First-principles data

orthorhombic V₆Si₅ in Ibam, no. 72, (141) surface by PBEsol -> surface formation energy 2.57 J/m²
orthorhombic Ag₂SiSeS₂ in Imm2, no. 44, (121) surface by r2SCAN+rVV10 -> surface formation energy 0.45 J/m²
tetragonal Ti₆Co₇Ga₁₆ in I4/mmm, no. 139, (112) surface by r²SCAN -> surface formation energy 1.50 J/m²
Heusler Cu2ZrAl in Fm-3m, (110) surface by r²SCAN -> surface formation energy 1.89 J/m²
tetragonal W₂Al in P4₂/mnm, no. 136, (101) surface by r²SCAN -> surface formation energy 2.93 J/m²
orthorhombic Cu₂SiTe₂Se in Imm2, no. 44, (112) surface by r2SCAN+rVV10 -> surface formation energy 0.47 J/m²
rhombohedral YInTe₃ in R3m, no. 160, (0001) surface by r2SCAN+rVV10 (remark: may be polar) -> surface formation energy 0.24 J/m²
hexagonal ZnWN₂ in P6₃/mmc, no. 194, (0001) surface by r²SCAN (remark: may be polar) -> surface formation energy 1.86 J/m²
trigonal Mg₂Ni₂Ta₂O₉ in P3̄c1, no. 165, (0001) surface by r2SCAN+U -> surface formation energy 1.18 J/m²
Ca3CuSi2 in Pnma, (102) surface by r2SCAN+rVV10 -> surface formation energy 0.88 J/m²
triclinic InI₂Br in P1, no. 1, (12̄0) surface by r2SCAN+rVV10 -> surface formation energy 0.23 J/m²
AgGaTe2 in P-4m2, (100) surface by r2SCAN+rVV10 (remark: perhaps lowered by a distortion) -> surface formation energy 0.47 J/m²
trigonal TmAgTe₂ in P3̄m1, no. 164, (0001) surface by r2SCAN+rVV10 -> surface formation energy 0.55 J/m²
triclinic Cd₁₆Be₇RhO₂₄ in P1, no. 1, (101̄) surface by r²SCAN -> surface formation energy 0.88 J/m²
orthorhombic HfGe in Pnma, no. 62, (001) surface by r²SCAN -> surface formation energy 1.34 J/m²
orthorhombic NbNiP in Pnma, no. 62, (112) surface, spin-restricted by r²SCAN -> surface formation energy 1.83 J/m²